DFT results

Crystal; System; Functional; Remark; Core-level O 1s binding-energy shift (relative to its element's mean in the defect-free film) [eV]
amorphous InGaZnO4 (cooled at 270 K/ps); O atom (neighbours Zn at 1.87 Å (which has 4 O), Zn at 1.94 Å (4 O), In at 2.03 Å (5 O)), defect-free, quenched sample 3; r²SCAN ΔSCF; "not checked against measurements; a learned potential made the glass"; -1.09